Ca<sub>5</sub>TaN<sub>5</sub> [Pbcm] by r2SCAN => mean Bader charge (Ca) 1.44 e, mean Bader charge (Ta) 2.26 e, mean Bader charge (N) -1.89 e
Ba<sub>8</sub>Rh<sub>2</sub>Pt [C2/m] by r2SCAN+rVV10 => elastic constant (C11) 26.4 GPa, elastic constant (C12) 11.5 GPa, elastic constant (C13) 4.2 GPa, elastic constant (C22) 24.9 GPa, elastic constant (C23) 8.1 GPa, elastic constant (C33) 20.0 GPa
Ba2MgZn4Si3 [P-4m2] by r2SCAN => absorption of a small sphere in water (400 to 700 nm) 12 μm²/μm³, absorption of a small sphere in water (700 to 1350 nm) 5.5 μm²/μm³
Li<sub>2</sub>Sn(OH)<sub>6</sub> [P2<sub>1</sub>/c] by r2SCAN => field gradient Vzz (Li) 0.129 ×10²¹ V/m², field gradient's asymmetry (Li) 0.61, quadrupole coupling size (Li) 0.124 MHz, highest NQR line (Li) 0.066 MHz, field gradient Vzz (Sn) 3.48 ×10²¹ V/m², field gradient's asymmetry (Sn) 0.36
PdPtZn6 [P4/mmm] by r2SCAN => mean Bader charge (Pd) -0.62 e, mean Bader charge (Pt) -1.07 e, mean Bader charge (Zn) 0.28 e
Fe<sub>5</sub>Co<sub>6</sub>Ir [Cmmm] by r2SCAN => states at the Fermi level 0.54 per eV per atom
PrRhIn<sub>5</sub> [P4/mmm] by r2SCAN => mean interband ε2 from 800 to 2500 nm 28
Tl<sub>2</sub>AgPdCl<sub>6</sub> [I4/m] by r2SCAN+rVV10 => magnetisation 0.036 T, spin polarisation at Fermi level 21 %
Ba<sub>2</sub>LaAu<sub>6</sub> [P6/mmm] by r2SCAN => bulk modulus 60 GPa
K<sub>3</sub>PaV<sub>2</sub>S<sub>6</sub> [C2/m] by r2SCAN shifted to the HSE06 gap => theoretical onset above band gap 0.02 eV, onset of direct absorption at 10 per μm 2.66 eV, direct absorption at 589 nm 0.00 per μm, efficiency of an ideal solar cell 0.5 μm thick by direct absorption 12.4 %
CrNpSe4 [P2/m] by HSE06 => theoretical band gap 0.91 eV
LaSnSb<sub>2</sub> [C222<sub>1</sub>] by r2SCAN+rVV10 => interband ε2 (3 eV) 17, interband ε2 (5 eV) 7.8
Y<sub>2</sub>Au<sub>3</sub>Si [Pmm2] by r2SCAN => plasma frequency 4.67 eV, rms Fermi velocity 6.62 ×10⁵ m/s, resistivity times mean free path 15.6 ×10⁻¹⁶ Ω m², lowest plasma frequency 3.51 eV, highest plasma frequency 5.82 eV, resistivity times mean free path along best axis 10.2 ×10⁻¹⁶ Ω m²
C<sub>5</sub>H<sub>11</sub>NO<sub>2</sub> [Pnma] by r2SCAN+rVV10 => energy above hull 143 meV/atom, cohesive energy 4.28 eV/atom, density 1.37 g/cm³
MgRu<sub>6</sub>Si<sub>5</sub> [Immm] by r2SCAN => electrons per atom (filled shells, Ru 4d) 7.6, band centre from the Fermi level (filled shells, Ru 4d) -2.88 eV, electrons per atom (filled shells, Si 3p) 2.6, band centre from the Fermi level (filled shells, Si 3p) -4.87 eV
langasite-type Ba<sub>3</sub>Ga<sub>3</sub>TaSi<sub>2</sub>O<sub>14</sub> by GW (G₀W₀@r2SCAN) => theoretical least direct gap 6.54 eV, quasiparticle weight at valence top 0.77, quasiparticle weight at conduction bottom 0.83, theoretical band gap with spin-orbit coupling 6.44 eV, theoretical least direct gap with spin-orbit coupling 6.54 eV
Nb<sub>2</sub>Mn<sub>3</sub>Ir [P6<sub>3</sub>/mmc] by r2SCAN (remark: metallic, and in good metals electrons carry most of the heat) => bulk over shear modulus 1.57, longitudinal sound speed 5.48 km/s, transverse sound speed 3.22 km/s, mean sound speed 3.57 km/s, Debye temperature 432 K, minimum lattice thermal conductivity 1.1 W/(m K)
K<sub>3</sub>Tm<sub>2</sub>ScSe<sub>6</sub> [C2/m] by r2SCAN+rVV10 => formation energy -1.99 eV/atom
PrCr<sub>2</sub>B<sub>6</sub> [Immm] by r2SCAN => formation energy -0.50 eV/atom
La<sub>3</sub>Ge<sub>2</sub>Si<sub>4</sub> [C2/m] by r2SCAN => mean Bader basin volume (La) 22.9 Å³, mean Bader basin volume (Ge) 23.6 Å³, mean Bader basin volume (Si) 21.9 Å³
Sr<sub>2</sub>Pd<sub>5</sub>As<sub>2</sub> [P4/mmm] by r2SCAN => wavelength (dip in reflectance) 600 nm, reflectance (dip in reflectance) 39 %
Ba3Ga2GeSi [Imm2] by r2SCAN => resistivity times mean free path along worst axis 341 ×10⁻¹⁶ Ω m²
Sr<sub>4</sub>P<sub>2</sub>O [P2<sub>1</sub>/m] by r2SCAN+rVV10 => distance to the next valence band 0.38 eV
ordered Mg<sub>0.75</sub>Zn<sub>0.25</sub>Br<sub>2</sub> [R-3m] by r2SCAN+rVV10 => theoretical least direct gap 3.79 eV